the reaction Ru(acac)2(CO)2* → Ru(acac)(CO)2* + acac* on Ru(10-11), acac: acetylacetonate
functional: rev-vdW-DF2
length of the breaking Ru-O bond in the transition state: 2.54 Å
TS imaginary mode frequency with a frozen slab (absolute value): 57 1/cm
Q_ads^TS (Bader, net): -1.86 e
ZPE(TS) − ZPE(reactant state): 0.01 eV